Calculated properties

Q: What does PBEsol give for LiAgF2 [#8]?
A: The min. NN distance for Ag is 2.326 angstrom.